Computed values

r2SCAN+rVV10 predicts that Rb₂Ag₂PuS₄ (#12) has an electron band mass of 7.10 m0.
r2SCAN+rVV10 gives Na2SrCl4 (Cmcm) an electron band mass of 0.73 m0.
r2SCAN+rVV10 predicts that Na₂BaPbBr₆ (#146) has an electron band mass of 1.30 m0.
r²SCAN gives Mg₆TiO₈ (#225) an electron band mass of 4.30 m0.